First-principles data

Compound	Space group	System	Theory	Energy of formation [eV per atom]	expt.
(C2H6SBr)2(TeBr6)	P-1, no. 2	-	rev-vdW-DF2	-0.19	-
TaRuSn	F-43m	-	r²SCAN	-0.14	-
K2IrBr2F4	C2/m, no. 12	-	r²SCAN	-1.96	-
As2SeS2	C2/c, no. 15	-	rev-vdW-DF2	-0.07	-
double perovskite Ca2CrReO6	-	-	r2SCAN+U	-2.65	-
SrLu2O2F4	P2_1/c, no. 14	-	r2SCAN+rVV10	-4.21	-
ScIO5	P-1	-	r²SCAN	-1.48	-
Ba6Cr2O9	R32, no. 155	-	r²SCAN	-2.58	-
La2I	P6_3/mmc, no. 194	spin polarization neglected	r2SCAN+rVV10	-0.76	-
Cr2TaO6	P2_1, no. 4	-	HSE06+D3	-2.43	-
Rb2Mn2CrS4	Ima2, no. 46	-	r²SCAN	-1.21	-
cubic ThO2	-	-	r2SCAN+U	-4.29	formation enthalpy -293 kcal/mol (fluorite, 298 K)
MgTa3H6	P-3m1, no. 164	-	r²SCAN	-0.19	-
HfFe6Be6	Immm	-	r²SCAN	-0.14	-
Ba2Sr2Fe3O8	I4/mmm, no. 139	-	r²SCAN	-2.42	-
CsVO2	Pnma, no. 62	-	r2SCAN+U	-2.13	-
Rb2KMoF6	Fm-3m, no. 225	-	PBE	-2.62	-
CuCr2S4	Pbam	-	PBE	-0.31	-
LiPt2O3(OH)3	Cm, no. 8	-	r2SCAN+D4	-1.04	-
CuFeF5	C2/c, no. 15	-	PBE	-1.87	-
ZrBr	P-3m1, no. 164	-	r2SCAN+rVV10	-1.09	-
RbK3S2	Pn-3m, no. 224	-	r2SCAN+rVV10	-1.25	-
Bi4IrI3	C2/m	-	r2SCAN+rVV10	-0.24	-
Cs2AgAuCl6	P4/mmm	-	r2SCAN+rVV10	-1.36	-
CaSnO3	I4/mcm	-	HSE06	-2.23	-
LuZrN2	R-3m	-	r²SCAN	-2.02	-
HoCuSi	P6_3/mmc, no. 194	-	PBE	-0.68	-
SrLa3InAl7	R3m	-	r²SCAN	-0.48	-
RhPb2	Fddd	-	r²SCAN	-0.09	-
Ba4HfTi3O12	R-3m, no. 166	-	r2SCANh	-3.47	-
Nb3B8	C2/m	-	PBE	-0.57	-
MnFeO4	Cmcm, no. 63	-	r2SCAN+U	-1.40	-